## Mo(110), with half a layer of O in threefold hollows (2×1), surface Mo atom (bonded to 2 O and 10 Mo, and to I of the adsorbate; 1.1 Å below the adsorbate-free surface's top heavy atom) beside intact adsorbed EtI, coverage 0.89 per nm²
r2SCAN on r2SCAN+rVV10 geometries results
Q_Bader of Mo (ground state): 0.63 e
final-state Bader charge of Mo, including the core-hole charge: 0.18 e